crystal & space group & system & method & remark & net magnetic moment μ [Bohr magnetons per atom] & expt. \\
\hline
MnAl (manganese aluminum) & Pm-3m, No. 221 & sheared by +4.5% between the [110] and [001] axes & DFT-LDA & - & 0.89 & - \\
SrCo9Sn2 & P4/mbm, No. 127 & - & DFT (PBE) & - & 1.02 & - \\
Sr2FeNbO6 (strontium iron niobate) & P4/mmm, No. 123 & - & r²SCAN+rVV10 & - & 0.47 & - \\
Sr4ZrCr3O12 & Cmmm, No. 65 & - & DFT (r2SCAN) & - & 0.30 & - \\
β-manganese dioxide & - & (001) biaxial strain, ε = +2.4% & DFT (r2SCAN) & - & 0.00 & - \\
fcc nickel & - & external pressure of 12 GPa & DFT-LDA & - & 0.60 & Ni (Fm-3m) at ambient pressure: saturation moment per atom 0.62 μB (ground state) \\
Ni2SeO & P4/mmm, No. 123 & external pressure of 7.5 GPa & DFT (PBE) & - & 0.27 & - \\
ZrMoWTiO8 & Pm & - & AM05 & - & 0.12 & - \\
Fe2CoNi & Pmmm, No. 47 & under biaxial strain of +2% in the (001) plane, other dimensions fixed & DFT-LDA & doubtful & 1.31 & - \\
Pb2TiVS6 & Pmm2, No. 25 & (001) biaxial strain, ε = +0.8% & hybrid DFT (HSE06) & - & 0.10 & - \\
AgCrSeTe & R3m, No. 160 & under biaxial strain of +3% in the (0001) plane, other dimensions fixed & MS2 & - & 0.75 & - \\
CrMn2PO7 & Cm, No. 8 & - & PBE+U & - & 1.00 & - \\
Sr2ZrRuO6 & I4/m & +3.6% biaxial strain in the (001) plane & DFT (PBEsol) & - & 0.20 & - \\
Co6Zn2BN & P4/mmm, No. 123 & - & DFT (PBE) & - & 0.29 & - \\
RbCrTe2O8 & P321, No. 150 & - & PBE+U & - & 0.00 & - \\
TaVSe5 & I4mm, No. 107 & - & DFT (PBEsol) & - & 0.01 & - \\
ThCo2Ge2 & P4/nmm, No. 129 & FM state & DFT-LDA & doubtful & 0.01 & - \\
SrFePbBi & I4/mmm, No. 139 & - & SCAN & not the ground state & 0.78 & - \\
CaCu5-type lanthanum pentanickel & - & - & DFT (PBEsol) & - & 0.21 & - \\
CoO & R3m & -3% biaxial strain in the (0001) plane & WC & doubtful: the cells may differ in a second way, such as a distortion that only some of them made, so their differences needn't come from the stated change & 0.02 & - \\
RbCuVN2 & P-4m2, No. 115 & - & DFT-LDA & - & 0.00 & - \\
Mn4Se3Te & - & 2D sheet, -0.75% uniaxial strain along the shortest lattice vector & DFT (PBEsol) & - & 0.69 & - \\
VHfTaSe6 & P3m1 & - & DFT-LDA & - & 0.09 & - \\
MnFe2Co & Immm, No. 71 & - & DFT (PBEsol) & - & 1.95 & - \\
SrMnCoAs2 & I-4m2, No. 119 & - & DFT-LDA & - & 0.16 & - \\
perovskite CdVO3 & - & - & DFT (PBEsol) & - & 0.18 & - \\
ZnNi3O4 & R-3m, No. 166 & (0001) biaxial strain, ε = -2% & mBJ & - & 0.00 & - \\
BaMn2As2 (barium manganese arsenide) & I4/mmm, No. 139 & external pressure of 20 GPa & DFT (PBE) & - & 0.67 & - \\
MnCr2O4 (manganese chromite) & F-43m, No. 216 & under biaxial strain of +2% in the (001) plane, other dimensions fixed & DFT (r2SCAN) & - & 0.86 & unstrained MnCr2O4 (Fd-3m): saturation moment per atom 0.176 μB \\
Ba2MnGe2O7 & P-421m & - & PBE+U & - & 0.00 & - \\
BaSrFeBiO6 & F-43m & at 8 GPa & DFT (PBE) & not the ground state & 0.29 & - \\
MnAl2F9 & Cmcm, No. 63 & - & PBE+U & - & 0.33 & - \\